Boltzmann equation in r²SCAN gives LiBe₂BO₄ [Pmn2₁] (temperature: 300) a κ_l,avg at T = 300 K (r²SCAN) of 67.9 W/mK, a lattice contribution to the thermal conductivity along the least conducting axis at 300 K, calculated by solving the BTE with the r²SCAN functional of 62.54 W/mK, a max-to-min anisotropy ratio of the phonon thermal conductivity at 300 K from r²SCAN BTE calculations of 1.22, a r2SCAN BTE mode-averaged phonon linewidth normalized by frequency at 300 K of 0.34 % and a coherence fraction κ_C/(κ_P + κ_C) at 300 K from r2SCAN BTE calculations of 0.69 %.

Boltzmann equation in r²SCAN predicts that Zn₃BeS₄ [Pmn2₁] (temperature: 300) has a κ_l,avg at T = 300 K (r²SCAN) of 17.3 W/mK, a lattice contribution to the thermal conductivity along the least conducting axis at 300 K, calculated by solving the BTE with the r²SCAN functional of 17.05 W/mK, a max-to-min anisotropy ratio of the phonon thermal conductivity at 300 K from r²SCAN BTE calculations of 1.02, a r2SCAN BTE mode-averaged phonon linewidth normalized by frequency at 300 K of 0.75 % and a coherence fraction κ_C/(κ_P + κ_C) at 300 K from r2SCAN BTE calculations of 0.79 %.